Within RPBE on rescaled r²SCAN geometries, the C-Cl pair (interstitial C and Cl off-centre on a vacant Ru site) in ruthenium (Ru) (P63/mmc) (96-site supercell, C–Cl distance 3.51 Å, no shared host neighbors, C coordinated by 6 Ru and Cl by 3 Ru) (remark: not checked against measurements; may include binding to the vacancy beside Cl; the interaction reaches far, so further shells and periodic images may matter) is found to have an E_bind (> 0 attractive, < 0 repulsive) of 0.228 eV.
The F-S pair (F off-centre on a vacant Mo site and S on Mo's site) in Mo (Im-3m) (108-site supercell, 5.00 Å apart, on lattice sites 4.46 Å apart, sharing no host neighbours, F beside 5 Mo) was studied in RPBE on rescaled r²SCAN geometries (remark: the same calculation in r2SCAN missed its lab check on indium's pairs in Cu and Ag; may include binding to the vacancy beside F), where its E_bind (> 0 attractive, < 0 repulsive) equals -0.032 eV.